DFT results

Q: What does rev-vdW-DF2//r2SCAN+rVV10 give for the reaction Si3H8(g) + H* → Si2H5* + SiH4(g) (exchange with a surface group; the molecule's Si atom gives one of its own H atoms to the leaving group, and takes the surface's) at a surface Ge atom on (2×1) phase of H-covered Ge(001) (in-plane supercell area 2.56 nm²) (remark: not checked against measurements)?
A: The adsorption energy before reaction (negative if bound) is -0.42 eV, the reaction energy (from the separated reactants to the separated products) is -0.54 eV, the reaction energy (from the separated reactants to the adsorbed products, before desorption) is -0.70 eV and the desorption energy of the gaseous product is 0.17 eV.

Q: What does RPBE//r2SCAN+rVV10 give for the etch step (*O)SiF3 + SF4(g) → *OSF3 + SiF4(g) (SF4 breaking the last Si-O back bond; once the site has reacted with 1 HF) on α-quartz SiO2(0001) with a geminal silanol density of 9.7 nm⁻² (A_cell = 1.44 nm²) (remark: not checked against measurements)?
A: The adsorption energy before reaction (negative if bound) is 0.25 eV, the reaction energy (from the separated reactants to the separated products) is 0.22 eV, the reaction energy (from the separated reactants to the separated products, at the best site found) is -0.07 eV and the reaction energy (from the separated reactants to the adsorbed products, before desorption) is 0.84 eV.